At the rev-vdW-DF2 level, FeNiS (P-3m1) shows an E_f of -0.20 eV atom⁻¹. At the DFT-HSE06 level, AgIrS2 (P-3m1) shows a theoretical density of 8.608 g/cc, a mean distance to the closest neighbouring atom of 2.504 Å, a unit-cell parameter a of 3.615 Å, a unit-cell parameter c of 6.208 Å and a mean distance d_avg of the 8 nearest atoms from the Ag site of 2.914 Å. At the LDA (VWN) level, RuIr2Ge (Fm-3m) shows a calculated energy gap of 0.00 eV. According to PET-MAD-S 1.6 (machine-learned potential), Pb2OPo (P4/nmm) has a lowest ω_opt(Γ) (< 0 if imaginary) of -135.7 cm-1. At the PET-OMAD-S (machine-learned potential) level, Zr4Pt7Ge6 (Im-3m) (at 2.5 GPa) shows a V/N of 16.3 A^3/atom. At the HLE17 level, moissanite-6H (silicon carbide) ([1-100]–[11-20] shear strain: +0.75%) shows a calculated min. direct gap of 3.973 eV. Experimentally, unstrained SiC (cubic, F-43m) has a smallest direct gap of 6.0 eV (300 K). According to DFT-HSE06, Ba5SrLa2In8 (I4/mmm) (+2% biaxial strain in the (100) plane) has a calculated energy gap of 0.00 eV. At the DFT-r2SCAN level, Na2TlSbO4 (I-42m) shows a V/N of 16.7 A^3/atom.